Relaxed structures from a DFT study of these cases:
- a Si dangling bond (backed by three N) with added F near the interface of Si3N4 on the polar faces of GaN
- a Si dangling bond (backed by three N) near the interface of Si3N4 on the polar faces of GaN

They can include metastable forms and reference structures, such as a clean host or a free molecule. Learned potentials proposed many of the starting structures, and made any amorphous part.

A periodic cell (FGa75H20N146Si50, charge +1, net moment 1 μB), relaxed in r2SCAN:
292
Lattice="11.4786 0 0 -0.4415 11.4701 0 -0.2932 -0.2245 23.9293" pbc="T T T"
H 7.475 10.244 0.017
N 10.223 1.262 0.425
N 6.199 4.991 0.629
N 0.092 6.671 0.562
N 1.97 0.626 0.736
N 9.261 4.442 0.737
N 7.05 1.964 0.751
N 3.778 2.641 0.829
N 2.259 8.897 0.799
N 10.659 9.718 0.75
N 4.378 11.074 0.827
N 0.808 3.617 0.851
N 3.111 5.802 0.856
N 5.342 8.088 0.897
N 8.397 7.392 0.953
N 7.52 10.403 1.011
Ga 8.786 2.53 1.25
Ga 5.695 3.171 1.244
Ga 0.975 10.26 1.293
Ga 9.313 11.018 1.322
Ga 6.627 0.263 1.414
Ga 0.433 1.756 1.36
Ga 4.822 6.262 1.361
Ga 1.847 7.062 1.362
Ga 10.221 7.903 1.353
Ga 2.647 4.11 1.451
Ga 11.014 4.934 1.462
Ga 7.899 5.59 1.466
Ga 4.008 9.317 1.525
Ga 7.071 8.625 1.573
Ga 3.631 0.872 1.742
N 0.426 1.749 3.31
N 8.845 2.525 3.258
N 5.688 3.277 3.268
N 4.871 6.327 3.347
N 1.744 7.13 3.341
N 10.174 7.888 3.309
N 0.896 10.203 3.268
N 9.286 10.967 3.294
N 6.592 0.207 3.378
N 2.62 4.03 3.402
N 11.022 4.859 3.366
N 7.92 5.572 3.375
N 3.972 9.376 3.432
N 7.057 8.634 3.471
N 3.546 0.953 3.576
Ga 7.044 2.022 3.925
Ga 10.139 1.263 3.99
Ga 0.861 3.537 4.003
Ga 9.254 4.289 3.983
Ga 6.143 5.033 3.992
Ga 3.077 5.838 3.971
Ga 0.004 6.635 4.027
Ga 8.41 7.36 4.017
Ga 2.172 8.9 4.008
Ga 10.605 9.687 3.953
Ga 7.52 10.447 4.009
Ga 1.718 0.475 4.052
Ga 3.968 2.801 4.053
Ga 5.29 8.077 4.062
Ga 4.45 11.136 4.126
N 10.134 1.244 5.945
N 7.037 2.003 5.904
N 0.846 3.522 5.95
N 9.249 4.29 5.927
N 6.149 5.04 5.937
N 3.057 5.826 5.935
N 10.583 9.669 5.913
N 1.719 0.474 5.988
N 3.943 2.77 5.988
N -0.028 6.602 5.963
N 8.385 7.361 5.952
N 5.265 8.102 5.989
N 2.161 8.902 5.954
N 7.499 10.431 5.955
N 4.396 11.164 6.04
Ga 6.613 0.228 6.615
Ga 3.491 0.985 6.631
Ga 0.408 1.754 6.644
Ga 8.791 2.507 6.577
Ga 5.717 3.26 6.6
Ga 2.61 4.047 6.607
Ga 11.012 4.805 6.589
Ga 7.915 5.568 6.556
Ga 4.82 6.305 6.598
Ga 1.748 7.105 6.591
Ga 10.141 7.899 6.598
Ga 7.042 8.639 6.577
Ga 3.93 9.371 6.624
Ga 0.844 10.163 6.644
Ga 9.261 10.926 6.605
N 8.777 2.501 8.528
N 5.691 3.244 8.543
N 11.011 4.799 8.537
N 7.898 5.574 8.491
N 4.807 6.292 8.541
N 1.736 7.099 8.53
N 10.128 7.918 8.544
N 7.016 8.636 8.516
N 6.575 0.203 8.566
N 3.469 0.978 8.578
N 0.408 1.739 8.604
N 2.595 4.029 8.559
N 3.909 9.36 8.555
N 0.838 10.157 8.601
N 9.239 10.916 8.562
Ga 9.221 4.306 9.121
Ga -0.039 6.611 9.138
Ga 8.353 7.362 9.119
Ga 5.254 8.086 9.142
Ga 10.103 1.234 9.198
Ga 7.013 1.986 9.196
Ga 3.918 2.762 9.221
Ga 0.85 3.526 9.249
Ga 6.148 5.024 9.157
Ga 3.029 5.811 9.202
Ga 2.151 8.863 9.232
Ga 7.467 10.402 9.191
Ga 4.34 11.147 9.176
Ga 1.729 0.453 9.29
Ga 10.563 9.687 9.293
N 9.198 4.336 11.043
N 8.344 7.377 11.033
N 10.068 1.24 11.135
N 6.143 4.985 11.103
N 3.002 5.805 11.146
N -0.065 6.637 11.056
N 5.245 8.045 11.074
N 4.281 11.093 11.109
N 6.996 1.958 11.159
N 3.902 2.763 11.174
N 0.829 3.53 11.242
N 2.145 8.829 11.182
N 7.434 10.39 11.156
N 1.727 0.433 11.268
N 10.557 9.743 11.321
Ga 6.481 0.15 11.717
Ga 8.777 2.56 11.694
Ga 10.955 4.868 11.651
Ga 7.872 5.62 11.708
Ga 4.797 6.248 11.701
Ga 10.086 7.899 11.741
Ga 6.995 8.584 11.706
Ga 3.931 9.28 11.749
Ga 5.674 3.22 11.781
Ga 1.665 7.048 11.822
Ga 3.5 0.968 11.86
Ga 0.355 1.711 11.852
Ga 2.603 4.055 11.927
Ga 9.126 10.998 11.875
Ga 0.93 10.106 12.006
H 3.791 1.129 13.448
H 0.212 1.504 13.389
N 6.087 -0.033 13.545
N 8.927 2.932 13.546
N 10.762 5.189 13.58
N 8.053 5.754 13.626
N 4.996 6.085 13.596
N 9.957 7.811 13.637
N 6.952 8.267 13.594
N 1.358 7.117 13.745
N 4.029 8.664 13.737
N 2.938 4.265 13.804
N 9 -0.025 13.93
N 5.567 3.123 13.871
N 1.553 9.813 13.942
H -0.038 4.529 13.994
H 6.536 3.368 14.104
Si 9.122 4.554 14.079
Si 8.361 7.395 14.149
H 4.233 9.601 14.121
Si 5.46 7.596 14.189
Si -0.264 6.822 14.271
H 0.44 2.648 14.424
Si 4.544 4.636 14.356
Si 2.349 8.325 14.471
H 9.306 10.951 14.478
Si 5.567 1.302 14.561
Si 6.937 11.143 14.623
Si 8.806 1.692 14.703
N 0.536 3.386 15.128
Si 0.861 10.576 15.234
N 7.229 1.345 15.285
Si 2.154 3.896 15.267
N 1.496 0.778 15.533
N 10.627 10.62 15.624
N 9.178 4.293 15.745
N 4.617 0.435 15.894
N 10.077 1.814 15.9
N 3.334 2.723 15.859
N 5.63 7.62 15.904
N 8.4 7.795 15.862
N 6.553 10.134 15.929
N 11.016 6.737 16.021
Si 10.604 3.438 16.144
N 4.692 4.814 16.094
N 2.753 8.022 16.159
Si -0.136 0.764 16.266
Si 2.992 1.162 16.298
H 8.992 5.061 16.378
N 1.933 5.237 16.414
Si 6.98 8.537 16.449
Si 9.701 7.483 16.926
Si 4.316 7.919 16.894
N 1.207 9.967 16.865
Si 5.216 10.825 16.893
Si 4.517 3.319 16.974
H 6.389 2.022 17.092
Si 0.468 5.742 17.145
Si 3.431 5.374 17.211
Si -0.45 10.12 17.24
N 4.177 9.566 17.526
N 11.079 4.179 17.587
Si 2.444 9.148 17.584
N 5.645 2.314 17.734
N 10.195 8.864 17.91
N -0.197 0.237 17.968
N 2.591 1.344 17.965
H 6.674 5.776 18.041
N 9.252 6.329 18.125
N 4 6.701 18.108
N 6.766 0.049 18.174
H 8.953 2.106 18.194
N 3.515 3.991 18.219
N 6.994 8.697 18.164
H 2.017 0.614 18.361
N 0.479 6.769 18.562
Si 7.288 10.288 18.874
N 9.613 2.144 18.972
Si 2.699 2.728 18.98
Si 10.097 3.85 19.009
Si 7.826 5.794 18.962
Si 5.839 1.185 19.139
Si 10.278 0.617 19.335
N 2.027 8.858 19.324
N 8.427 4.275 19.448
Si 10.463 6.456 19.359
N 8.895 10.622 19.471
Si 10.042 9.259 19.615
Si 6.433 8.063 19.745
Si 4.038 6.406 19.848
Si 1.434 7.318 19.927
N 4.899 -0.072 20.029
N 1.316 3.038 19.994
N 10.929 4.941 20.067
N 3.862 2.341 20.183
N 2.391 5.923 20.243
N 6.415 2.385 20.334
N 7.448 6.826 20.309
N 9.853 7.74 20.307
N 4.79 7.963 20.28
N 6.576 9.713 20.33
N 5.097 5.1 20.357
N 2.089 0.34 20.522
Si 5.06 3.418 20.582
Si 1.107 4.676 20.618
N -0.094 9.899 20.562
Si 1.664 10.07 20.583
Si 7.873 3.195 20.696
Si 4.712 9.716 20.818
Si 3.717 0.794 20.865
N 10.855 0.962 21.017
Si 0.993 1.589 20.967
H -0.482 10.687 21.086
Si 8.664 7.376 21.488
N 0.644 7.426 21.59
H 0.067 8.266 21.576
N 3.062 9.82 21.708
N 4.781 4.498 21.888
Si 7.22 10.076 21.913
N 8.308 0.262 22.2
N 7.552 4.118 22.2
N 0.787 4.841 22.335
N 8.227 8.782 22.32
Si 9.728 1.319 22.401
N 9.569 6.06 22.41
N 5.483 10.122 22.417
N 1.371 2.14 22.548
N 3.88 0.856 22.575
N 10.154 3.077 22.557
H 7.54 0.763 22.666
Si -0.142 6.267 22.672
F 6.333 6.504 22.72
Si 6.146 4.911 22.82
Si 9.076 4.429 22.904
Si 4.011 10.753 22.984
Si 0.33 3.387 23.064
Si 2.617 1.504 23.511
H 2.061 8.635 23.707
H 10.235 9.461 23.662
H 5.101 7.947 23.81
H 8.028 7.31 23.874

A periodic cell (FGa75H20N146Si50, charge +1, net moment 1 μB), relaxed in r2SCAN:
292
Lattice="11.4786 0 0 -0.4415 11.4701 0 -0.2932 -0.2245 23.9293" pbc="T T T"
H 7.369 10.245 0.022
N 10.206 1.226 0.476
N 0.069 6.633 0.56
N 9.261 4.39 0.719
N 6.24 4.925 0.737
N 1.728 0.44 0.82
N 7.052 1.948 0.788
N 3.918 2.73 0.805
N 3.114 5.77 0.837
N 2.209 8.856 0.819
N 10.581 9.637 0.789
N 4.334 11.092 0.774
N 0.832 3.57 0.851
N 8.354 7.348 0.944
N 5.316 8.069 0.874
N 7.469 10.389 1.014
Ga 8.784 2.489 1.291
Ga 9.277 10.962 1.349
Ga 6.572 0.253 1.434
Ga 3.415 0.912 1.44
Ga 0.457 1.683 1.377
Ga 5.754 3.143 1.436
Ga 11.022 4.876 1.45
Ga 4.819 6.244 1.37
Ga 1.841 7.027 1.358
Ga 10.179 7.845 1.37
Ga 0.889 10.188 1.382
Ga 2.654 4.085 1.467
Ga 7.92 5.556 1.484
Ga 3.962 9.328 1.479
Ga 7.04 8.602 1.566
N 0.393 1.743 3.342
N 8.832 2.502 3.286
N 1.733 7.086 3.34
N 10.145 7.848 3.323
N 9.257 10.938 3.313
N 6.569 0.192 3.389
N 3.509 0.953 3.39
N 5.696 3.253 3.375
N 2.615 4 3.402
N 11.01 4.831 3.358
N 7.918 5.546 3.393
N 4.861 6.307 3.352
N 3.946 9.36 3.397
N 0.851 10.127 3.353
N 7.037 8.609 3.466
Ga 1.72 0.451 3.991
Ga 10.13 1.236 4.006
Ga 7.048 1.985 3.973
Ga 3.938 2.732 4.033
Ga 0.847 3.509 4.007
Ga 9.251 4.265 4
Ga 6.139 5.029 4.023
Ga 3.069 5.807 3.976
Ga -0.01 6.605 4.025
Ga 8.388 7.337 4.027
Ga 5.261 8.075 4.048
Ga 2.157 8.861 4.013
Ga 10.57 9.648 3.986
Ga 7.487 10.424 4.012
Ga 4.376 11.155 4.045
N 7.029 1.987 5.936
N 9.238 4.276 5.943
N 3.045 5.809 5.939
N 10.552 9.652 5.94
N 1.71 0.461 5.959
N 10.117 1.227 5.963
N 3.924 2.745 5.978
N 0.834 3.513 5.958
N 6.136 5.035 5.96
N -0.043 6.586 5.966
N 8.365 7.347 5.962
N 5.245 8.095 5.981
N 2.149 8.879 5.961
N 7.474 10.417 5.96
N 4.363 11.162 5.989
Ga 6.577 0.209 6.6
Ga 3.467 0.968 6.62
Ga 0.403 1.735 6.63
Ga 8.784 2.494 6.593
Ga 5.694 3.246 6.594
Ga 2.599 4.029 6.601
Ga 11.003 4.792 6.596
Ga 7.904 5.556 6.567
Ga 4.803 6.303 6.598
Ga 1.734 7.09 6.592
Ga 10.124 7.882 6.605
Ga 7.021 8.626 6.574
Ga 3.913 9.373 6.604
Ga 0.831 10.155 6.622
Ga 9.236 10.914 6.614
N 8.765 2.502 8.543
N 5.674 3.243 8.543
N 10.998 4.797 8.546
N 7.886 5.572 8.502
N 4.791 6.295 8.544
N 1.721 7.097 8.534
N 7 8.633 8.516
N 3.894 9.364 8.544
N 6.553 0.2 8.56
N 3.451 0.976 8.575
N 0.396 1.735 8.601
N 2.583 4.027 8.558
N 10.114 7.913 8.552
N 0.823 10.159 8.594
N 9.221 10.916 8.572
Ga 9.209 4.307 9.128
Ga -0.052 6.61 9.139
Ga 8.338 7.362 9.119
Ga 5.236 8.091 9.133
Ga 10.092 1.234 9.199
Ga 6.998 1.984 9.188
Ga 3.902 2.76 9.213
Ga 0.837 3.523 9.242
Ga 6.132 5.025 9.151
Ga 3.014 5.809 9.196
Ga 2.136 8.867 9.222
Ga 7.449 10.402 9.183
Ga 4.322 11.148 9.166
Ga 1.714 0.452 9.285
Ga 10.55 9.687 9.283
N 8.332 7.388 11.034
N 10.058 1.253 11.14
N 9.186 4.347 11.053
N 6.13 4.997 11.101
N 2.988 5.814 11.143
N -0.077 6.647 11.059
N 5.231 8.059 11.07
N 4.266 11.104 11.103
N 6.985 1.968 11.158
N 3.887 2.772 11.173
N 0.815 3.539 11.241
N 2.128 8.846 11.182
N 7.423 10.4 11.151
N 1.716 0.445 11.276
N 10.544 9.753 11.318
Ga 10.945 4.88 11.649
Ga 6.47 0.158 11.701
Ga 8.765 2.572 11.699
Ga 7.858 5.633 11.705
Ga 4.783 6.263 11.687
Ga 10.075 7.91 11.735
Ga 6.983 8.596 11.697
Ga 3.916 9.294 11.739
Ga 3.493 0.979 11.847
Ga 5.663 3.232 11.768
Ga 1.655 7.062 11.815
Ga 0.342 1.725 11.855
Ga 2.586 4.065 11.916
Ga 9.116 11.009 11.863
Ga 0.909 10.121 12.008
H 0.197 1.533 13.395
N 6.074 -0.032 13.527
H 3.835 1.16 13.452
N 8.92 2.957 13.557
N 10.755 5.214 13.582
N 8.041 5.78 13.624
N 4.972 6.113 13.585
N 9.952 7.835 13.636
N 6.942 8.288 13.589
N 1.352 7.145 13.739
N 4.009 8.697 13.731
N 2.917 4.273 13.803
N 8.993 0.002 13.934
N 5.546 3.146 13.859
H -0.05 4.554 13.996
N 1.501 9.847 13.968
H 6.515 3.386 14.1
Si 9.112 4.584 14.076
Si 8.355 7.42 14.145
H 4.223 9.634 14.109
Si 5.446 7.623 14.176
Si 4.528 4.658 14.334
Si -0.268 6.848 14.266
H 0.403 2.675 14.431
Si 5.529 1.308 14.521
Si 2.323 8.369 14.461
H 9.288 10.978 14.488
Si 6.923 11.164 14.605
Si 8.781 1.715 14.707
N 0.507 3.407 15.143
N 7.197 1.365 15.258
Si 2.13 3.911 15.264
Si 0.825 10.614 15.271
N 1.464 0.822 15.537
N 9.167 4.351 15.749
N 10.598 10.675 15.703
N 4.599 0.455 15.877
N 10.027 1.853 15.939
N 3.312 2.761 15.885
N 5.623 7.648 15.892
N 8.408 7.831 15.86
N 6.543 10.153 15.906
N -0.453 6.773 16.026
N 4.688 4.846 16.071
N 2.72 8.082 16.144
Si 10.568 3.471 16.152
Si -0.162 0.83 16.305
Si 2.977 1.184 16.287
H 8.994 5.133 16.366
N 1.918 5.245 16.42
Si 6.979 8.565 16.435
Si 4.542 3.352 16.948
Si 9.722 7.55 16.925
Si 4.294 7.967 16.856
N 1.2 10.047 16.924
Si 5.223 10.851 16.876
H 6.398 2.037 17.013
Si 3.431 5.419 17.173
Si 0.464 5.774 17.155
Si -0.457 10.211 17.319
N 4.181 9.597 17.505
N 11.061 4.165 17.614
Si 2.441 9.187 17.596
N 5.67 2.333 17.674
N 2.569 1.368 17.943
H 6.738 5.882 17.907
N 10.209 8.917 17.95
N 11.236 0.353 18.039
N 6.825 0.081 18.138
N 9.294 6.391 18.121
N 3.946 6.761 18.055
N 3.537 4.031 18.212
N 7.034 8.732 18.151
H 2.018 0.636 18.365
H 8.852 2.1 18.556
N 0.502 6.793 18.572
Si 7.834 5.876 18.885
Si 7.33 10.322 18.874
Si 2.706 2.734 18.96
Si 5.847 1.203 19.075
Si 10.12 3.897 19.053
N 2.054 8.872 19.336
N 9.492 2.189 19.357
N 8.43 4.349 19.371
Si 10.486 6.502 19.371
Si 10.334 0.638 19.516
N 8.932 10.65 19.56
Si 6.457 8.086 19.722
Si 10.065 9.279 19.664
Si 4.083 6.385 19.77
N 4.943 -0.115 19.913
Si 1.47 7.331 19.943
N 1.346 3.057 19.99
N 5.098 4.993 19.954
N 3.93 2.296 20.068
N 10.944 4.984 20.082
N 2.428 5.933 20.241
N 4.824 7.948 20.243
N 6.445 2.373 20.273
N 7.438 6.816 20.287
N 9.846 7.756 20.334
N 6.617 9.723 20.318
N 2.155 0.348 20.512
Si 7.787 3.304 20.53
Si 5.026 3.432 20.637
Si 1.134 4.696 20.622
N -0.051 9.902 20.586
Si 1.703 10.087 20.591
Si 3.803 0.745 20.784
Si 4.754 9.72 20.797
Si 1.158 1.619 21.075
N 11.014 0.933 21.181
H -0.419 10.676 21.151
Si 8.648 7.349 21.493
N 0.646 7.42 21.595
H 0.095 8.276 21.589
N 3.117 9.883 21.684
Si 7.247 10.082 21.912
N 8.388 0.286 22.191
N 7.572 3.959 22.153
N 4.707 3.597 22.339
N 0.792 4.861 22.332
N 8.187 8.736 22.334
N 4.13 0.938 22.45
N 9.544 6.008 22.39
N 5.522 10.138 22.392
N 1.768 2.341 22.529
N 10.228 3.013 22.546
F 5.907 6.034 22.48
Si 9.855 1.229 22.575
H 7.632 0.766 22.701
Si -0.161 6.257 22.678
Si 9.101 4.355 22.892
Si 6.019 4.503 22.948
Si 3.531 2.42 23.013
Si 4.057 10.821 22.956
Si 0.476 3.372 23.065
H 1.969 8.632 23.726
H 10.204 9.397 23.698
H 5.078 7.904 23.784
H 7.994 7.266 23.863

A periodic cell (FGa75H20N146Si50, charge +2), relaxed in r2SCAN:
292
Lattice="11.4786 0 0 -0.4415 11.4701 0 -0.2932 -0.2245 23.9293" pbc="T T T"
H 7.374 10.252 0.025
N 10.205 1.22 0.479
N 0.062 6.632 0.562
N 9.26 4.383 0.715
N 6.243 4.925 0.7
N 1.731 0.443 0.81
N 7.052 1.946 0.775
N 3.925 2.74 0.786
N 0.832 3.568 0.85
N 3.112 5.772 0.82
N 2.209 8.857 0.821
N 10.584 9.637 0.792
N 4.336 11.093 0.78
N 8.355 7.349 0.943
N 5.318 8.069 0.868
N 7.471 10.39 1.018
Ga 8.781 2.487 1.298
Ga 6.577 0.255 1.444
Ga 3.415 0.917 1.442
Ga 0.46 1.681 1.383
Ga 5.76 3.145 1.431
Ga 4.816 6.246 1.359
Ga 1.841 7.028 1.36
Ga 10.177 7.848 1.38
Ga 0.892 10.191 1.387
Ga 9.279 10.957 1.361
Ga 2.657 4.09 1.465
Ga 11.02 4.873 1.454
Ga 7.92 5.557 1.476
Ga 3.962 9.325 1.486
Ga 7.04 8.601 1.57
N 0.395 1.743 3.343
N 8.832 2.502 3.286
N 4.862 6.307 3.341
N 1.735 7.086 3.338
N 10.146 7.85 3.327
N 9.258 10.939 3.318
N 6.57 0.195 3.392
N 3.511 0.958 3.387
N 5.698 3.257 3.366
N 2.617 4.002 3.397
N 11.011 4.831 3.358
N 7.917 5.546 3.384
N 3.947 9.361 3.4
N 0.854 10.13 3.355
N 7.038 8.611 3.467
Ga 1.722 0.453 3.996
Ga 10.132 1.237 4.01
Ga 7.048 1.988 3.978
Ga 3.94 2.736 4.033
Ga 0.85 3.511 4.009
Ga 9.25 4.267 4
Ga 6.14 5.032 4.021
Ga 3.071 5.809 3.976
Ga -0.008 6.605 4.027
Ga 8.388 7.337 4.027
Ga 5.262 8.075 4.048
Ga 2.158 8.863 4.016
Ga 10.573 9.65 3.991
Ga 7.488 10.425 4.017
Ga 4.377 11.158 4.047
N 7.03 1.991 5.938
N 9.239 4.279 5.943
N 3.047 5.811 5.939
N 10.555 9.655 5.943
N 1.713 0.464 5.962
N 10.119 1.23 5.965
N 3.927 2.749 5.977
N 0.837 3.515 5.958
N 6.137 5.037 5.959
N -0.04 6.588 5.967
N 8.367 7.348 5.962
N 5.246 8.096 5.982
N 2.151 8.88 5.963
N 7.476 10.419 5.963
N 4.364 11.166 5.99
Ga 6.578 0.211 6.601
Ga 3.469 0.972 6.623
Ga 0.405 1.738 6.632
Ga 8.786 2.497 6.594
Ga 5.696 3.25 6.596
Ga 2.602 4.032 6.602
Ga 11.005 4.795 6.596
Ga 7.906 5.559 6.567
Ga 4.804 6.305 6.6
Ga 1.737 7.092 6.594
Ga 10.126 7.884 6.604
Ga 7.022 8.628 6.574
Ga 3.915 9.376 6.604
Ga 0.834 10.158 6.624
Ga 9.238 10.917 6.615
N 8.768 2.505 8.545
N 5.675 3.246 8.548
N 11.001 4.8 8.549
N 7.888 5.575 8.502
N 4.792 6.298 8.548
N 1.725 7.099 8.538
N 7.002 8.636 8.517
N 3.897 9.369 8.547
N 6.555 0.204 8.562
N 3.454 0.982 8.58
N 0.4 1.74 8.606
N 2.586 4.03 8.562
N 10.117 7.916 8.552
N 0.826 10.165 8.597
N 9.224 10.921 8.574
Ga 9.212 4.31 9.126
Ga 6.135 5.029 9.149
Ga -0.049 6.613 9.137
Ga 8.341 7.366 9.117
Ga 5.239 8.094 9.131
Ga 10.096 1.238 9.199
Ga 7.001 1.987 9.187
Ga 3.904 2.765 9.216
Ga 0.841 3.527 9.244
Ga 3.015 5.81 9.2
Ga 2.137 8.871 9.219
Ga 7.451 10.405 9.179
Ga 4.324 11.153 9.165
Ga 1.716 0.458 9.287
Ga 10.553 9.69 9.279
N 8.337 7.393 11.035
N 10.064 1.258 11.144
N 9.189 4.35 11.053
N 6.133 5.002 11.102
N -0.074 6.652 11.059
N 5.233 8.063 11.07
N 4.27 11.111 11.107
N 6.988 1.971 11.163
N 3.891 2.78 11.187
N 0.821 3.546 11.25
N 2.989 5.813 11.156
N 2.128 8.851 11.184
N 7.427 10.405 11.15
N 1.721 0.455 11.287
N 10.548 9.758 11.318
Ga 10.947 4.885 11.643
Ga 6.475 0.159 11.7
Ga 8.769 2.576 11.697
Ga 7.863 5.638 11.698
Ga 4.786 6.267 11.681
Ga 10.079 7.916 11.732
Ga 6.987 8.601 11.691
Ga 3.917 9.298 11.729
Ga 3.5 0.985 11.844
Ga 5.671 3.239 11.761
Ga 1.656 7.068 11.81
Ga 0.345 1.734 11.862
Ga 2.588 4.068 11.932
Ga 9.122 11.012 11.854
Ga 0.908 10.13 12.002
H 0.202 1.562 13.407
N 6.079 -0.038 13.53
H 3.883 1.186 13.469
N 8.919 2.962 13.558
N 10.758 5.217 13.581
N 8.041 5.784 13.621
N 4.966 6.117 13.586
N 9.956 7.837 13.639
N 6.944 8.294 13.587
N 1.358 7.148 13.742
N 4.007 8.704 13.727
N 2.932 4.24 13.848
N 8.997 0.009 13.937
N 5.557 3.155 13.877
H -0.043 4.561 13.989
N 1.502 9.864 13.972
H 6.529 3.39 14.109
Si 9.113 4.589 14.071
Si 8.356 7.422 14.136
H 4.227 9.644 14.094
Si 5.445 7.632 14.162
Si 4.546 4.66 14.33
Si -0.263 6.849 14.261
H 0.42 2.715 14.434
Si 5.532 1.309 14.505
Si 2.319 8.385 14.451
H 9.298 10.988 14.485
Si 6.931 11.167 14.605
Si 8.784 1.718 14.703
N 0.52 3.428 15.168
N 7.199 1.367 15.259
Si 2.14 3.918 15.311
Si 0.841 10.643 15.275
N 1.489 0.856 15.545
N 9.166 4.365 15.747
N 10.614 10.707 15.701
N 4.601 0.491 15.889
N 10.029 1.869 15.939
N 5.615 7.661 15.881
N 8.41 7.829 15.856
N 6.545 10.158 15.911
N -0.436 6.765 16.029
N 3.309 2.834 16.056
N 4.738 4.872 16.081
N 2.707 8.095 16.139
Si 10.562 3.485 16.151
Si -0.155 0.856 16.309
Si 2.991 1.21 16.318
H 8.998 5.155 16.355
Si 6.979 8.564 16.426
N 1.949 5.211 16.517
Si 4.289 8.017 16.828
Si 9.729 7.551 16.914
N 1.197 10.076 16.936
Si 5.227 10.866 16.869
H 6.453 2.026 17.02
Si 4.65 3.387 16.964
Si 3.488 5.476 17.143
Si 0.463 5.777 17.178
Si -0.466 10.229 17.317
N 4.168 9.624 17.496
N 11.059 4.16 17.621
Si 2.43 9.201 17.597
N 5.733 2.34 17.684
H 6.717 5.848 17.905
N 10.202 8.925 17.938
N 11.216 0.371 18.049
N 2.547 1.388 17.96
N 3.951 6.811 18.032
N 6.819 0.068 18.146
N 9.288 6.385 18.104
N 7.018 8.711 18.147
H 1.981 0.674 18.396
N 3.766 4.145 18.409
H 8.826 2.089 18.579
N 0.474 6.805 18.583
Si 7.838 5.859 18.859
Si 7.31 10.298 18.879
Si 2.733 2.722 18.993
Si 10.105 3.902 19.044
Si 5.833 1.175 19.089
N 8.418 4.331 19.348
N 2.044 8.873 19.337
N 9.443 2.182 19.399
Si 10.461 6.495 19.372
Si 10.313 0.626 19.531
N 4.652 4.703 19.554
N 8.911 10.638 19.563
Si 3.996 6.402 19.721
Si 6.445 8.048 19.71
Si 10.042 9.269 19.654
N 4.946 -0.168 19.915
N 3.973 2.189 20.023
N 1.39 3.077 20.004
Si 1.419 7.357 19.956
N 10.929 4.976 20.081
N 2.382 5.963 20.24
N 6.465 2.349 20.272
N 7.407 6.759 20.272
N 9.806 7.747 20.323
N 4.816 7.884 20.255
N 6.603 9.678 20.321
N 2.134 0.335 20.514
Si 7.85 3.236 20.513
Si 5.027 3.335 20.608
Si 1.115 4.706 20.631
N -0.074 9.89 20.576
Si 1.678 10.077 20.591
Si 3.793 0.662 20.796
Si 4.75 9.692 20.809
Si 1.151 1.611 21.082
N 11.007 0.928 21.18
H -0.442 10.657 21.151
Si 8.625 7.316 21.491
N 0.609 7.43 21.602
H 0.048 8.279 21.606
N 3.108 9.894 21.676
Si 7.238 10.052 21.917
N 7.589 3.92 22.13
N 8.385 0.261 22.193
N 4.704 3.605 22.275
N 0.782 4.863 22.333
N 8.161 8.697 22.334
N 4.133 0.931 22.445
F 5.885 5.976 22.374
N 9.533 5.992 22.385
N 5.512 10.114 22.395
N 1.768 2.34 22.524
N 10.232 3 22.541
Si 9.851 1.215 22.591
H 7.635 0.736 22.718
Si -0.178 6.255 22.692
Si 9.101 4.338 22.891
Si 6.037 4.473 22.919
Si 3.527 2.414 23.001
Si 4.06 10.816 22.973
Si 0.474 3.369 23.069
H 1.968 8.633 23.728
H 10.211 9.399 23.702
H 5.081 7.915 23.779
H 7.999 7.281 23.864
